{"formula": "Zr2InC MAX phase", "sg": "P63/mmc, No. 194", "xc": "r2SCAN meta-GGA", "average Zr vibrational frequency ωav [cm-1]": 196, "average In vibrational frequency ωav [cm-1]": 100, "average C vibrational frequency ωav [cm-1]": 535}
{"formula": "Ca4BiSbO", "sg": "I4mm", "xc": "r2SCAN+rVV10", "average Ca vibrational frequency ωav [cm-1]": 175, "average Bi vibrational frequency ωav [cm-1]": 76, "average Sb vibrational frequency ωav [cm-1]": 103, "average O vibrational frequency ωav [cm-1]": 307}
{"formula": "InVO4", "sg": "Cmcm", "xc": "r2SCAN meta-GGA", "average In vibrational frequency ωav [cm-1]": 164, "average V vibrational frequency ωav [cm-1]": 422, "average O vibrational frequency ωav [cm-1]": 445}
{"formula": "NaMo2(PO4)3", "sg": "C2", "xc": "r2SCAN+U", "average Na vibrational frequency ωav [cm-1]": 155, "average Mo vibrational frequency ωav [cm-1]": 254, "average P vibrational frequency ωav [cm-1]": 647, "average O vibrational frequency ωav [cm-1]": 500}
{"formula": "SrSn3Se4", "sg": "Pm, No. 6", "xc": "r2SCAN+rVV10", "average Sr vibrational frequency ωav [cm-1]": 107, "average Sn vibrational frequency ωav [cm-1]": 89, "average Se vibrational frequency ωav [cm-1]": 122}
{"formula": "Ag2MnSnTe4", "sg": "I-42m, No. 121", "xc": "r2SCAN+rVV10", "arithmetic mean of the phonon frequencies [cm-1]": 107, "Debye temperature from the mean lattice vibrational frequency [K]": 205, "maximum phonon gap width Δω_max [cm-1]": 22, "E_ZPE [meV atom⁻¹]": 19.9, "specific heat at constant volume at 298 K [J/(g K)]": 0.216}
{"formula": "LiRaYS3", "sg": "Cmcm, No. 63", "xc": "r2SCAN meta-GGA", "average Li vibrational frequency ωav [cm-1]": 385, "average Ra vibrational frequency ωav [cm-1]": 63, "average Y vibrational frequency ωav [cm-1]": 148, "average S vibrational frequency ωav [cm-1]": 212}
{"formula": "VSbO4", "sg": "P21/c", "xc": "r2SCAN meta-GGA", "average V vibrational frequency ωav [cm-1]": 297, "average Sb vibrational frequency ωav [cm-1]": 240, "average O vibrational frequency ωav [cm-1]": 470}